1. AlPSSe3 (space group P1): MACE-MPA-0+D3(BJ) (machine-learned potential) formation energy -0.43 eV/atom
2. HfV2B6 (space group P6/mmm, no. 191): DFT-r2SCAN formation energy -0.80 eV/atom
3. BaMgSeS (space group Pmm2): DFT-PBEsol formation energy -1.71 eV/atom
4. Ga3B2As5 (space group R3m): DFT-PBEsol formation energy -0.01 eV/atom
5. Pt6Zn2N (space group P4/mmm, no. 123): vdW-DF (remark: doubtful: it includes the strain energy of another functional's geometry) formation energy 0.02 eV/atom
6. ordered In0.4Al0.6P (space group I-4m2, no. 119): DFT-HSE06 formation energy -0.56 eV/atom
7. LiYRhP (space group F-43m, no. 216): DFT-r2SCAN formation energy -0.84 eV/atom
8. ScPtCu (space group Cmcm): N12 formation energy -0.72 eV/atom
9. Ti4Cu (space group I4/m): DFT-r2SCAN formation energy 0.01 eV/atom
10. InB4P3As2 (space group Imm2, no. 44): PET-OMAD-S (machine-learned potential) formation energy -0.07 eV/atom
11. CdHg4Se2Te3 (space group I-4m2, no. 119): DFT-PBEsol formation energy -0.20 eV/atom
12. Ti2NbZn (space group Fm-3m, no. 225): DFT-PBEsol formation energy -0.06 eV/atom